{"compound": "a-InGaZnO4 (cooling rate 3 K/ps)", "system": "Ga atom (bonded to 4 O; to 5 O without the defect; 3.67 Å from the defect) at interstitial H (charge -1; as a hydroxyl; nearest metals Ga at 2.4 Å, In at 2.5 Å, Zn at 2.6 Å, In at 2.6 Å and Ga at 3.5 Å)", "method": "r2SCAN", "remark": "not checked against measurements; a learned potential made the glass; metals trap two of the electrons, and in HSE06 such forms are almost never as stable as charge +1; includes a lasting rearrangement of the glass; without the cell's charged background, about 0.2 eV higher per unit of positive charge; with the core hole its sign may differ", "initial-state Ga 1s binding-energy shift (relative to its element's mean in the defect-free film) [eV]": 0.14, "initial-state Ga 1s binding-energy shift (relative to the same atom without the defect) [eV]": 0.39}
{"compound": "Si(100)-(2×1), with one H on each dimer atom", "system": "band of the rock of CH3 bonded to Si (mixed with the antisymmetric Si-C stretch of CH3 bonded to Si; the 2nd highest in wavenumber of 3 such; 2 modes per cell) at the reacting site after the step Si-H* + SiMe3Cl → Si-SiMe3* + HCl, 1.2 nm² cell", "method": "PBEsol", "remark": "not checked against measurements; the product may have lower forms", "infrared intensity (per cell, field normal to the surface) [km/mol]": 0.1}